hydroxylated (001) face of monoclinic-phase HfO₂ with bridge-bonded OH at an areal density of 7.6 nm⁻², band of the O-H stretch of hydrogen-bonded OH bonded to two Hf (the higher in wavenumber of 2 such; one mode per cell) at the reacting site after the step O-H* + HfCl4 → O-HfCl3* + HCl, simulation cell of 1.1 nm² by PBEsol (remark: not checked against measurements; the product may have lower forms) -> IR intensity per cell from the dynamic dipole normal to the surface 2.8 km/mol
fluorine incorporated in place of oxygen in an amorphous In-Zn-O network (In-to-Zn ratio of 1 to 3), n-type limit (E_F at the CBM), chemical potentials set by ½F₂ and ½O₂, original first shell of the O site: Zn at 2.02 Å, In at 2.11, 2.11 and 2.45 Å by HSE06 (relaxed in HSE06) (remark: a learned potential made the glass; not checked against measurements; one site in one model) -> E_f (q = +1) -1.31 eV
ZnO, Clᵢ defect by DD-RSH-CAM (remark: a lower state may be missing; the host's gap may be too wide; this method missed its lab check) -> (+/−) CTL above the VBM 3.04 eV, (+/−) CTL below the CBM 0.91 eV
InGaZnO₄ (amorphous), 13 O atoms (those within 4 Å of the defect) at an O vacancy (charge 0; the missing O was bonded to 1 In and 2 Zn; nearest metals Zn at 1.9 Å, In at 1.9 Å, Zn at 2.3 Å, Ga at 2.8 Å and Ga at 3.0 Å) by r²SCAN (remark: not checked against measurements; a learned potential made the glass) -> initial-state ⟨E_B(defect) − E_B(no defect)⟩ for the O 1s level of the same atoms 0.05 eV
dried a-SiO₂ surface (strained, exposed Si, 1.4 free OH nm⁻²), band of the antisymmetric C-H stretch of CH3 bonded to Si (6 modes per cell) at the reacting site after the step O-H* + SiMe3(NMe2) → O-SiMe3* + HNMe2, simulation cell of 1.5 nm² by r2SCAN+rVV10 (remark: such values missed their lab check in r2SCAN+rVV10; one small patch, and a learned potential made the glass; the product may have lower forms) -> min. harmonic freq. in the band 3089 1/cm, harmonic wavenumber of the highest mode in the band 3112 1/cm
pristine tungsten (110) substrate, surface W atom (bonded to 10 W, and to S of the adsorbate; level with the adsorbate-free surface's top heavy atom; one of 2 alike) beside reacted BuSH (split into C4H9S (on W) and H (on W)), at a coverage of 0.88/nm² by r2SCAN on r2SCAN+rVV10 geometries (remark: other products may be lower) -> atoms-in-molecules (AIM) charge on W in the ground state 0.14 e, Q_Bader of W (final state, incl. core-hole charge) -0.43 e
3C-SiC, Ir_Si defect, net charge +1 e by HSE06 (partly with r2SCAN force constants) + T-matrix (remark: not checked against measurements; the defect's scattering is probably a little low; a weak resonance can come from the cell's size; from a small supercell, whose images affect the defect strongly) -> frequency of resonant phonon scattering 3.5 THz
two-atom system of uncharged K and Ni in free space, unrestricted formalism, lowest electronic state obtained by scalar-relativistic MP2 (remark: unlike r2SCAN's) -> difference between the numbers of majority- and minority-spin electrons at 0.4 Å 3
stack of SiO2 on the polar faces of 4H-SiC (model 2), interface 2, the C face, (000-1), of 4H-SiC against SiO2 by HISS (remark: one small model of the interface; the same calculation in HSE06 missed its lab check) -> valence band offset (VBM of 4H-SiC less that of amorphous SiO2) 3.08 eV, conduction band offset (CBM of amorphous SiO2 less that of 4H-SiC) 1.79 eV
gaseous SiMeI2, name: diiodo(methyl)silicon by ωB97X-D3(BJ) -> zero-point vibrational energy (ZPVE) 1.066 eV, harmonic wavenumber of the lowest-frequency vibration 80 1/cm, highest vibrational frequency in the harmonic approximation 3162 1/cm
gaseous HfClBr, name: bromochlorohafnium by CCSD(T)//ωB97X-D3(BJ) (remark: not checked against measurements) -> VIE 8.08 eV, adiabatic ionization energy 7.56 eV, vertical electron affinity (VEA) 1.31 eV, EA (adiabatic) 1.40 eV, vertical detachment energy of the anion 1.51 eV
Ag diffusion along the Σ5(310)[001] STGB in fcc Cu by RPBE (remark: the same calculation in r2SCAN missed its lab check) -> ΔE_sub of Ag relative to the most stable Ag state there 0.00 eV, relative energy of the substitutional Ag–vacancy pair on Cu sites, referenced to the most stable Ag state there 0.47 eV, excess energy of interstitial or interstitialcy Ag over the most favorable Ag state there 0.23 eV
amorphous Si3N4 with 4.3 NH2 and 4.3 NH per nm², reaction [C6H4N3]* + HfCp(NMe2)3 → NMe2* + [C6H4N3]Hf(C5H5)(NMe2)2 (HfCp(NMe2)3 = (cyclopentadienyl)tris(dimethylamido)hafnium) at a full inhibitor layer of benzotriazole (bound by benzotriazole + NH2* → C6H4N3* + NH3; 3.4 per nm²), less one molecule per cell,, 1.16 nm² cell, gas at 10 Pa by transition-state theory on ωB97M-V//r2SCAN+rVV10 (remark: not checked against measurements; its edge-sharing tetrahedra may be unusually reactive; one patch of a glass that a learned potential made; the slab has a lower form; with estimated vibrations) -> common logarithm of the forward reaction rate coefficient (per second, from the adsorbed state) at 250 °C -13.6
asymmetric 52.2° grain boundary (5 -11 3)/(-5 -9 7) (Σ31) in fluorite NiSi2 by r²SCAN (remark: not checked against measurements) -> grain boundary energy 0.95 J/m²
(2×1)-reconstructed Si(100) with each dimer capped by one OH and one H (OH groups all on the same side of the row), reaction Si-H* + SiMe3(NMe2) → Si-SiMe3* + HNMe2 (SiMe3(NMe2) = (dimethylamino)trimethylsilane), 1.18 nm² supercell, gas pressure 10 Pa by transition-state theory on rev-vdW-DF2//r2SCAN+rVV10 (remark: this method missed its lab check on sticking probabilities; with estimated vibrations) -> common logarithm of the forward reaction rate coefficient (per second, from the adsorbed state) at 250 °C -3.6
reaction Ru(cymene)* + O* → Ru(cyclo[C(CH(CH2)(CH3))CHCHC(CH3)CHCH])* + OH* on Ru(10-15), cymene: p-cymene by rev-vdW-DF2 (remark: this method missed its lab check) -> E_a relative to separately adsorbed reactants 1.54 eV
elementary step Co(CH₂CHCH₂)(CO)₃* + H* → Co(CO)₃* + CH₃CHCH₂* on Co/Si-terminated CoSi(100) by RPBE//rev-vdW-DF2 (remark: the saddle is only one stage's, and another may be higher; DFT didn't follow the whole path) -> E_a relative to separately adsorbed reactants 0.65 eV
monoclinic HfZrO₄ [Pc, monoclinic], N_O–Al_Zr complex, ordered alloy, lowest-energy configuration for each charge state by DD-r2SCAN (remark: not checked against measurements) -> relaxation volume for q = -1, E_F at the VBM -1.2 Å3, defect relaxation volume in charge state -1 at E_F = E_CBM -3.4 Å3
V_O defect in amorphous In-Zn oxide, In/Zn = 1/2 by DD-PBE0 (remark: a learned potential made the glass; not checked against measurements; leaves out sites that trap nothing; some of its traps are shallow in r2SCAN, and may ionise in a larger cell) -> standard deviation of the (+2/0) charge transition level over sites 0.37 eV, standard deviation of the (+2/0) charge transition level over sites, after any downhill hop in each charge state 0.30 eV, std. dev. over sites of the (+2/0) charge-state transition level, both charges at a fixed site 0.44 eV
the reaction TaI5(g) + 13/4 SiH2Cl2(g) → TaSi2(s) + 5/4 SiI4(g) + 13/2 HCl(g) by r2SCAN+rVV10//rev-vdW-DF2 (remark: this method missed its lab check, putting depositions too far uphill) -> electronic energy change of the reaction, ΔE 3.71 eV, reaction free energy ΔG(T = 200 °C, p_i = 1 bar for each gas) 1.67 eV, reaction free energy ΔG(T = 300 °C, p_i = 1 bar for each gas) 1.27 eV, reaction free energy ΔG(T = 400 °C, p_i = 1 bar for each gas) 0.87 eV
amorphous In-Ga-Zn oxide (In:Ga:Zn = 3:1:2), In atom (bonded to 4 O; 2.67 Å from the defect) at interstitial H (charge -1; as a hydroxyl; nearest metals Zn at 2.4 Å, Zn at 2.4 Å, Zn at 2.6 Å, In at 2.6 Å and In at 2.7 Å) by r²SCAN (remark: not checked against measurements; a learned potential made the glass; it may ionize in a larger cell; metals trap two of the electrons, and in HSE06 such forms are almost never as stable as charge +1; without the cell's charged background, about 0.2 eV higher per unit of positive charge; with the core hole its sign may differ) -> initial-state contribution to the In 1s binding energy shift from the average over In atoms in the defect-free film 0.63 eV, defect-induced initial-state shift in the In 1s binding energy of the same atom 0.13 eV
layered hexagonal AlN alloyed with Gd (16.7% of the cation sublattice), flat layers imposed, epitaxially strained to the (0001) plane of the wurtzite phase at 0% biaxial strain, single Al₄₀Gd₈N₄₈ SQS by LDA (remark: not checked against measurements) -> lattice parameter a 3.208 Å, c-axis lattice constant 4.660 Å
hexagonal TaN [P6̄m2, hexagonal], isolated [21̄1̄0] wire in vacuum, 0.61 nm in diameter,, 8-atom Ta₄N₄ repeat unit by r²SCAN (remark: this method missed its lab check on elements' work functions; magnetic here, unlike the bulk, perhaps spuriously) -> work function 4.26 eV
Cl on O's site in amorphous In-Zn oxide (In:Zn = 2:1), mean over sites by HSE06 (relaxed in HSE06) (remark: a learned potential made the glass; not checked against measurements) -> energy of reaction of ½Cl₂ with the oxygen vacancy of charge +2 to give a filled site of charge +1 (Fermi level at the bottom of the conduction band, negative if energetically favourable) -1.30 eV
gas-phase reaction Mo(EtCp)(CO)2(NO) + H2 → MoH(CO)2(NO) + EtCpH by r2SCAN-D4//PBE0-D3(BJ) (remark: not checked against measurements; the saddle lies below the separated products; oxidative addition wasn't searched) -> apparent enthalpy barrier of the single step at 298 K, relative to infinitely separated reactants 225.0 kJ/mol
gaseous Ir(CO)2(NO)⁺, doublet, cation of: dicarbonyl(nitrosyl)iridium by ωB97X-D3(BJ) -> zero-point vibrational energy (ZPVE) 0.653 eV, harmonic wavenumber of the lowest-frequency vibration 46 1/cm, highest vibrational frequency in the harmonic approximation 2300 1/cm
gas-phase dissociative ionization e⁻ + Nb(NtBu)H2 → Nb(NtBu)H + H⁺ + 2 e⁻ by PBE0-D3(BJ)//ωB97X-D3(BJ) (remark: not checked against measurements) -> thermodynamic threshold energy at 0 K 16.47 eV
the gas-phase dissociation SnF4(CO)⁺ (in loosely held pieces) → SnF3(CO)⁺ + F by ωB97M-V//ωB97X-D3(BJ) (remark: not checked against measurements; DFT may falsely share the charge between the ion's pieces) -> dissociation energy at 0 K 1.12 eV
HfF₄(100) surface, reaction Hf(tfac)* + 3 F* → Hf vacancy + HfF3(tfac)(g) (tfac = trifluoroacetylacetonate) at a top Hf atom (originally bonded to 6 F), cell area 1.52 nm² by RPBE//r2SCAN+rVV10 (remark: not checked against measurements) -> etch product desorption energy 0.65 eV
gaseous ZrI2, name: zirconium diiodide by ωB97M-V//ωB97X-D3(BJ) (remark: not checked against measurements; probably a little low, as the bonds to iodine come out too short) -> vertical electron affinity (VEA) 1.60 eV
V [Im-3m], N migration by the interstitial mechanism by r2SCAN + harmonic transition-state theory (remark: this method missed its lab check on diffusivities; run without spin, though r2SCAN would give the crystal moments) -> base-10 logarithm of the diffusivity D (m²/s) at 100 °C -26.7, base-10 logarithm of the diffusivity D (m²/s) at 400 °C -17.7, base-10 logarithm of the diffusivity D (m²/s) at 800 °C -13.6, apparent activation energy of the diffusion coefficient at 400 °C 1.49 eV, common logarithm of the diffusion frequency factor D₀ in m²/s at 400 °C -6.6
InN, O_N defect, +1 charge state, excluding phonon scattering by free carriers, isotropic average by r2SCAN + T-matrix and Boltzmann transport (remark: this method missed its lab check on dopants that give free carriers; the defect's scattering is probably a little low) -> defect density threshold for 10% suppression of κ_ph at room temperature 5e+19 per cm³, defect density threshold for 50% suppression of κ_ph at room temperature 7.6e+20 per cm³